DFT results

When a Zn atom (bonded to 4 O; 3.90 Å from the defect) at an O vacancy holding one H (charge +1; as H on metal; the missing O was bonded to 4 In; nearest metals In at 2.0 Å, In at 2.0 Å, In at 2.3 Å, In at 3.6 Å and In at 3.6 Å) in In-Ga-Zn oxide (amorphous, 5:1:3 metal atomic ratio) is calculated with DFT-r2SCAN (remark: such values missed their lab check; a learned potential made the glass), the quadrupole coupling C_Q of ⁶⁷Zn is 14.5 MHz and the field-gradient asymmetry η is 0.16.
We ran DFT-PBEsol on F interstitial at the (111) twin boundary in MnP-type NiSi (area per solute atom of 1.14 nm²) (remark: not checked against measurements) and found that its segregation energy from an interstitial site in bulk NiSi (negative if bound) (most stable site) is -1.85 eV.
We ran DFT-r2SCAN on an ordered alloy with Rh on 1 of 16 Cu sites in Cu (space group Fm-3m) (neutral Cu15Rh cell of symmetry Im-3m, in tension along [110], other stresses relaxed) and found that its distance between the Cu-Cu neighbours that the load stretches most (at 0% tensile strain) is 2.516 Å, its distance between the Cu-Cu neighbours that the load stretches most (at 1% tensile strain) is 2.547 Å, its distance between the Cu-Cu neighbours that the load stretches most (at 2.5% tensile strain) is 2.594 Å, its distance between the Cu-Cu neighbours that the load stretches most (at 5% tensile strain) is 2.674 Å, its distance between the Cu-Cu neighbours that the load stretches most (at 6.2% tensile strain) is 2.714 Å and its distance between the Cu-Cu neighbours that the load stretches most (at 7.5% tensile strain) is 2.754 Å.
When an N atom (in C4H13N2Si; bonded to 2 C and Si; one of 2 alike) of the adsorbed product of the step Ge-H* + SiH(NMe2)3 → Ge-SiH(NMe2)2* + HNMe2 on H–Ge(100)(2×1) with one Ge–H bond per dimer atom (surface concentration Γ = 0.78 nm⁻²) is calculated with r²SCAN ΔSCF on r²SCAN+rVV10 geometries (remark: not checked against measurements; the product may have lower forms), the core-level N 1s binding-energy shift (relative to N bonded to 2 C and Si in gaseous SiH(NMe2)3) is -0.87 eV, the initial-state part of the N 1s shift (relative to N bonded to 2 C and Si in gaseous SiH(NMe2)3) is 0.78 eV and the final-state (screening) part of the N 1s shift (relative to N bonded to 2 C and Si in gaseous SiH(NMe2)3) is -1.65 eV.
We ran DFT-HSE06 on extra C atom at an interstitial site near the amorphous Al2O3/amorphous InGaZn4O7 interface (in a-Al2O3, 2.0 Å from interface 2, bonded to 1 Al + 2 O for q = +2 and 2 Al + 1 O for q = 0) (remark: one site in one model; one charge is only metastable; includes a wider rearrangement of the stack; not converged with the cell's size; this method missed its lab check; includes rebonding) and found that its mass-weighted displacement ΔQ between the charge states (+2/0) is 17.6 amu^½ Å.
When an N atom (in C8H24MoN4; bonded to 2 C and Mo, and to Si of the surface) of reacted Mo(NMe2)4 (inserted into a surface Si-O bond) on amorphous SiO2 with 4.1 F per nm² (coverage 0.69 per nm²) is calculated with r²SCAN ΔSCF on r²SCAN+rVV10 geometries (remark: not checked against measurements; one small patch, and a learned potential made the glass; the surface is metastable, as it has a lower form; other products may be lower), the core-level N 1s binding-energy shift (relative to N bonded to 2 C and Mo in gaseous Mo(NMe2)4) is 1.96 eV, the initial-state part of the N 1s shift (relative to N bonded to 2 C and Mo in gaseous Mo(NMe2)4) is 2.12 eV and the final-state (screening) part of the N 1s shift (relative to N bonded to 2 C and Mo in gaseous Mo(NMe2)4) is -0.16 eV.
We ran r²SCAN+rVV10//rev-vdW-DF2 on Ir(MeCp)(cod) adsorbed on Ir(211) precovered with 5.5 H per nm² (1.82 nm² cell, cod: 1,5-cyclooctadiene) (remark: the same calculation in rev-vdW-DF2 missed its lab check on clean surfaces; an adsorbate's ring lies on the surface, and has nearly left its metal; it binds differently on the clean surface) and found that its change in adsorption energy from the clean surface (positive if weaker) is 1.36 eV.
When Ta(CH3O)4(NH2)* dissociation into Ta(CH3O)4* + NH2* on the nitrogen-terminated (10-11) surface of ε-TaN is calculated with rev-vdW-DF2 (remark: this method puts whole depositions too far uphill; a bond is so stretched that an adsorbate may be little more than its pieces), the reaction energy (each species adsorbed separately) is -1.30 eV.